KCoB4O6F3 [P21/c] by r2SCAN+U shifted to the HSE06 gap → refractive index at 589 nm (along a) 1.56, refractive index at 589 nm (along c) 1.59, refractive index at 589 nm (along b) 1.59
AgAu5Ga2 [Immm] by DFT-r2SCAN → permittivity at 633 nm (ε1) -17, permittivity at 633 nm (ε2) 13
pyrochlore La2Hf2O7 by r2SCAN+SOC → valence split off energy 0.19 eV, valence spin splitting 0.00 meV, valence spin splitting coefficient α 0.00 eV Å, conduction spin splitting 0.00 meV, conduction spin splitting coefficient α 0.00 eV Å
Nb4Ru5Ir [P-1] by DFT-r2SCAN → mean Bader charge (Nb) 1.27 e, mean Bader charge (Ru) -0.77 e, mean Bader charge (Ir) -1.23 e